DFT results

crystal	space group	functional	median photon energy of the optical transitions [eV]	hole effective mass m$_h$* harmonically averaged over directions [m₀]
Ag3TeSeS2F	Cm, #8	PBEsol	3.397	0.741